Computed values

formula & symmetry & theory & calculated bandgap energy [eV] \\
\hline
Zn$_{16}$O$_{15}$S & Cm, No. 8 & B3LYP & 2.7 \\